Calculated properties

C$_{30}$H$_{28}$Cl$_{2}$N$_{4}$O$_{2}$Pt [No. 2] / r2SCAN+rVV10 / C 2p orbital occupancy per atom 2.8 / occupied C 2p band center relative to the valence band maximum -5.10 eV / O 2p orbital occupancy per atom 4.2 / occupied O 2p band center relative to the valence band maximum -5.70 eV / Cl 3p orbital occupancy per atom 5.5 / occupied Cl 3p band center relative to the valence band maximum -2.10 eV
Ba$_{2}$Ir$_{3}$SbO$_{12}$ [No. 5] / r2SCAN / Ba 5p orbital occupancy per atom 5.9 / occupied Ba 5p band center relative to the valence band maximum -12.34 eV / Ir 5d orbital occupancy per atom 6.3 / occupied Ir 5d band center relative to the valence band maximum -4.15 eV / Sb 5s orbital occupancy per atom 0.7 / occupied Sb 5s band center relative to the valence band maximum -8.87 eV
Ca$_{2}$SnBi$_{6}$ [No. 12] / r2SCAN+rVV10 / Bi 6p orbital occupancy per atom 3.4 / occupied Bi 6p band center relative to the Fermi level -2.40 eV
Yb3Rh3Ga8 [Immm] / r2SCAN / Ga 4s orbital occupancy per atom 1.0 / occupied Ga 4s band center relative to the Fermi level -6.86 eV / Ga 4p orbital occupancy per atom 2.1 / occupied Ga 4p band center relative to the Fermi level -3.28 eV
La$_{2}$In$_{3}$SnTe$_{6}$ [No. 12] / r2SCAN+rVV10 / La 5d orbital occupancy per atom 1.9 / La 4f orbital occupancy per atom 0.2 / occupied La 4f band center relative to the Fermi level -1.69 eV / In 5s orbital occupancy per atom 1.7 / occupied In 5s band center relative to the Fermi level -3.49 eV / In 5p orbital occupancy per atom 1.3
Ba2ZnSn2 [C2/m] / r2SCAN / Ba 5p orbital occupancy per atom 6.0 / occupied Ba 5p band center relative to the Fermi level -14.19 eV / Zn 3d orbital occupancy per atom 10 / occupied Zn 3d band center relative to the Fermi level -7.72 eV / Sn 5s orbital occupancy per atom 1.7 / occupied Sn 5s band center relative to the Fermi level -7.26 eV
C$_{22}$H$_{32}$N$_{4}$O$_{4}$ [No. 2] / r2SCAN+rVV10 / C 2p orbital occupancy per atom 2.8 / occupied C 2p band center relative to the valence band maximum -5.24 eV / H 1s orbital occupancy per atom 0.6 / occupied H 1s band center relative to the valence band maximum -6.00 eV / O 2p orbital occupancy per atom 4.7 / occupied O 2p band center relative to the valence band maximum -4.22 eV
Cs$_{4}$KF$_{5}$ [No. 87] / r2SCAN / Cs 5p orbital occupancy per atom 5.9 / occupied Cs 5p band center relative to the valence band maximum -5.39 eV / K 3p orbital occupancy per atom 6.0 / occupied K 3p band center relative to the valence band maximum -10.43 eV / F 2p orbital occupancy per atom 5.8 / occupied F 2p band center relative to the valence band maximum -0.51 eV